Simulation summary

initially bare monoclinic WO3(001), after adsorbing 3.7 HCl per nm², 1.08 nm² cell | r²SCAN+rVV10 | vacuum level shift relative to the unmodified surface, referenced to the electrostatic potential deep in the slab: 0.48 eV
step CH3CH2OH* → CH2CH2OH* + H* on DMBD-precovered Ru(0001) (1.3 DMBD/nm²), 1.59 nm² cell, dmbd: 2,3-dimethylbutadiene | rev-vdW-DF2 (remark: this method missed its lab check on clean surfaces' barriers) | activation energy from the adsorbed reactant: 0.67 eV | transition-state energy relative to the separately adsorbed products: 0.78 eV
monoclinic zirconium oxide, F_{O}–C_{O} center, charge 0, spin 1/2, on the O site with 4 Zr at a mean 2.21 Å and the O site with 3 Zr at a mean 2.09 Å, about C1 symmetry, nucleus: Zr with 6 O at 2.08 to 2.26 Å and 1 C at 2.27 Å, 2.27 Å from the atom with the most spin | r²SCAN on HSE06 geometries (remark: this charge is never the stable one) | ⁹¹Zr quadrupole coupling constant CQ: -22.7 MHz | site spin magnetisation (Voronoi-cell integration): 0.030 electrons
amorphous In-Ga-Zn-O (In:Ga:Zn = 1:1:2), O atom (neighbours Zn at 1.95 Å (which has 4 O), Zn at 2.00 Å (4 O), Zn at 2.04 Å (4 O), Zn at 2.07 Å (4 O)), no defects, quench #6, broadening = 1 eV, energy calibrated to expt. ZnO peak | LAK with a full core hole on r²SCAN geometries (remark: such values missed their lab check; a learned potential made the glass) | E_onset (O K-edge, σ = 0.25 Mb): 531.75 eV | centroid energy of the O K-edge absorption spectrum between 528 and 548 eV: 538.12 eV | energy of the 1st of 2 peaks in the oxygen K-edge X-ray absorption spectrum: 533.6 eV | O K-edge photoabsorption peak location (no. 2 of 2): 540.6 eV
HF/β-Si3N4(0001) (reconstructed, initially bare, HF coverage 1.3 nm⁻²), reaction HF(g) → HF(surface, split or whole), 1.50 nm² surface cell | HSE06//r²SCAN+rVV10 (remark: not checked against measurements; its edge-sharing tetrahedra may be unusually reactive) | average reaction energy from zero to this coverage: -4.14 eV | mean energy of reaction for raising the coverage from 0.7 per nm² to this value: -4.16 eV
N on O's site near the interface of amorphous Al2O3 on amorphous InGaZn4O7, 0.8 Å into the amorphous Al2O3 from interface 1, at a site bonded to 2 Al + 1 Zn | HSE06 (remark: one site in one model) | total spin moment in charge state -1: 0.00 μ_B | nearest-neighbour distance of the N atom (N–Al), q = -1: 1.781 angstrom | IAO charge of the N atom, charge state -1: -1.29 e
α-aluminium oxide, point defect Ni_{i}, spin magnetic moments of 1 and 0 μB in charge states -1 and -2, respectively | r²SCAN (remark: one charge is never the lowest (negative U); this method missed its lab check) | double acceptor level (−/2−) above Ev: 6.07 eV | double acceptor level (−/2−) below Ec: 1.08 eV
α-cristobalite SiO2(101) with a single-silanol surface concentration of 4.9 × 10¹⁴ cm⁻², reaction O-SiH(NMe2)2* + NH3 → O-Si(NH2)(NMe2)2* + H2 (co-reactant's ligand exchange; following O-H* + SiH(NMe2)3 → O-SiH(NMe2)2* + HNMe2; the grafted Si is bonded to one O of the surface), 1.63 nm² supercell | transition-state theory on HSE06-D3(BJ)//r²SCAN+rVV10 (remark: r2SCAN+rVV10 missed its lab check on barriers; a higher saddle may lie on the way) | log10 of the number of barrier crossings per second per free site from the gas at 1 Torr and 100 °C: -12.2 | log10 of the number of barrier crossings per second per free site from the gas at 1 Torr and 200 °C: -9.3 | log10 of the number of barrier crossings per second per free site from the gas at 1 Torr and 300 °C: -7.4 | log10 of the number of barrier crossings per second per free site from the gas at 1 Torr and 400 °C: -6.1 | log10 of the rate constant (s⁻¹) for reaction from the adsorbed state at 100 °C: -10.1 | log10 of the rate constant (s⁻¹) for reaction from the adsorbed state at 200 °C: -5.6
SiO2/GaN (polar faces), N vacancy (charge +1; 3.9 Å into the GaN from the interface at the Ga face (0001) of GaN; nearest its centre are Ga at 1.9 Å, Ga at 1.9 Å and Ga at 2.0 Å) in a stack | PBEsol on HSE06 geometries (remark: atoms' shifts narrowly missed their lab check; one small model of the interface) | defect-induced ΔEB(Ga 2p) (initial state, averaged over 2 atoms 1.9 Å from the defect center): 0.90 eV | defect-induced Ga 2p BE shift in the initial-state approximation (one atom, 2.0 Å from the defect center): 0.94 eV | defect-induced Ga 2p BE shift in the initial-state approximation (one atom, 2.1 Å from the defect center): 1.00 eV | defect-induced initial-state N 1s binding-energy shift averaged over 2 atoms 3.1 Å from the defect center (lower-valued of 2 site types at that distance): 0.49 eV | defect-induced initial-state N 1s binding-energy shift for one atom 3.1 Å from the defect center (higher-valued of 2 site types at that distance): 0.57 eV | defect-induced initial-state N 1s binding-energy shift averaged over 6 atoms 3.2 Å from the defect center (lower-valued of 2 site types at that distance): 0.47 eV
a-SiO2/a-InGaZnO4 stack, O atom (bonded to 2 Ga at 1.82 to 1.88 Å and 1 Zn at 1.94 Å; 2.8 Å from the defect's centre; 5.6 Å into the amorphous InGaZnO4 from the interface) at an O vacancy with added F (charge +1; 6.4 Å into the amorphous InGaZnO4 from the interface) in a stack | PBEsol ΔSCF on HSE06 geometries (remark: atoms' shifts narrowly missed their lab check; one small model of the interface) | O 1s BE shift (reference: mean peak position inside the amorphous InGaZnO4, defect absent): 0.91 eV | initial-state part of ΔEB(O 1s) w.r.t. the mean EB of interior sites in amorphous InGaZnO4 with the defect absent: 0.64 eV | final-state relaxation component of the oxygen 1s photoemission shift from the average line inside the amorphous InGaZnO4 before the defect is introduced: 0.27 eV
a 2-atom Zn cluster on monolayer WS2, lowest form found, unreacted with the surface | HSE06+D3(BJ)//r²SCAN+rVV10 (remark: the same calculation in r2SCAN+rVV10 missed its lab check) | energy per atom to break the cluster up completely into isolated adatoms on the surface: -0.05 eV | adatom detachment energy (one atom, final state an isolated adatom): -0.09 eV | binding energy per atom relative to free atoms (positive = bound): 0.35 eV
amorphous Hf2Si2O5N2, reaction Hf-N + HCl → Hf-Cl + H-N of one molecule with one Hf-N bond, at one 2.12 Å bond picked for a low transition state, with the attacked Hf bonded to 3 O and 2 N, and the leaving N to 1 Si and 2 Hf at angles of 99° and 135° to the bond | transition-state theory on r²SCAN+rVV10 (remark: not checked against measurements; a learned potential made the glass; may be several orders of magnitude too high; the search is unsure in glasses with a metal; the attacked bond doesn't fully break; no tunnelling or back reaction) | log10 rate coefficient (s⁻¹, molecule already at the bond, 25 °C): 6.3 | reaction rate per bond at 25 °C in equilibrium with a gas reservoir at 1 bar (log10 of the value in s⁻¹): -6.3
dinickel silicide (space group Pnma), vacancy-mediated migration of iron, substitutional on the Ni site, paired with a Ni vacancy, b < a < c setting | RPBE on r²SCAN geometries | Fe magnetic moment at the saddle point: 1.36 μ_B
4H-SiC (space group P63mc), interstitial Ir, 4H polytype, charge 0, spin 1/2, about C1 symmetry, nucleus: C with 3 Si at 1.77 to 2.08 Å and 1 Ir at 1.93 Å, with the most spin | PBEsol on HSE06 geometries | ¹³C Fermi contact term a: 37.0 MHz | dipolar ¹³C hyperfine coupling constant T (A∥ = a_iso + 2T): 27.3 MHz | site spin magnetisation (Voronoi-cell integration): 0.301 electrons
amorphous In-Ga-Zn-O (In:Ga:Zn = 3:2:1), In atom (bonded to 5 O; to 6 O without the defect; 2.14 Å from the defect) at an O vacancy (charge 0; the missing O was bonded to 3 In and 1 Ga; nearest metals In at 1.9 Å, In at 2.1 Å, In at 2.4 Å, Ga at 2.4 Å and Ga at 3.7 Å) | LAK on r²SCAN geometries (remark: such values missed their lab check, which had only other elements; a learned potential made the glass; it may ionize in a larger cell) | ¹¹⁵In nuclear quadrupole coupling constant (C_Q): 220 MHz
tungsten hemicarbide (space group P-31m), point defect Fe_{W} | PBEsol on r²SCAN geometries (remark: not checked against measurements) | dissolution energy of Fe with elemental bulk Fe and W as reference states: 0.59 eV